{"compound": "Ca2AlGeAs", "space_group": "P-1", "system": "P substituting for As, sublattice concentration 1/6", "method": "r2SCAN+rVV10", "substitution energy E_sub [eV]": 0.0}
{"compound": "Ba6IrPt2", "space_group": "R-3", "system": "La substituting for Ba, sublattice concentration 1/24", "method": "vdW-DF-C09", "remark": "doubtful: it includes the strain energy of another functional's geometry", "substitution energy E_sub [eV]": -0.6}
{"compound": "ilmenite-type ZnSiO3", "space_group": "R-3", "system": "Ge substituting for Si, sublattice concentration 1/8", "method": "HSE06", "substitution energy E_sub [eV]": 3.2}
{"compound": "NiAs-type TiS", "system": "C substituting for S, sublattice concentration 1/18", "method": "PBEsol", "substitution energy E_sub [eV]": 2.8}